Computed values

## monoclinic Cr2 Se6 Ta1 in C2/m, No. 12
r²SCAN+rVV10 results
local magnetic moment on Cr: 2.76 μB
local magnetic moment on Ta: 0.09 μB